- CuAuZnGeS₄ (I4̄): PET-MAD-S 1.6 (machine-learned potential) (remark: without LO-TO splitting) highest zone-center phonon 344 cm-1
- TiZr2Se3S3 (P1): r²SCAN+D3(BJ) (remark: without LO-TO splitting) highest zone-center phonon 327 cm-1